Calculated properties

Formula & System & Method & Remark & Greatest depth of the Xe (below the host's highest atom, negative above it) [Å] & Closest approach of the projectile to any Pt atom [Å] & Greatest recoil energy of any of the slab's Pt atoms [eV] \\
\hline
clean Pt(111) & one impact of a neutral 6.8 eV Xe atom, 30° off-normal incidence, aimed along a line 1.38 Å from one top-layer Pt atom and 1.12 Å from another, substrate temperature 0 K & r2SCAN molecular dynamics & one trajectory, not a mean & -1.80 & 2.15 & 1.76 \\